Calculated properties

Calculations on interstitial H at the (112)[1-10] symmetric tilt grain boundary in C11b MoSi2 (1.22 solute atoms per nm²) with DFT-PBEsol (remark: not checked against measurements) yield a segregation energy at the most favourable site relative to the corresponding bulk MoSi2 site, negative if bound of -0.97 eV.